First-principles data

Heusler InPd2Y; DFT-PBEsol; shear modulus: 36 GPa; Young's modulus: 99 GPa
ordered Ga0.5Al0.5Te [#187]; DFT-r2SCAN; shear modulus: 12 GPa; Young's modulus: 29 GPa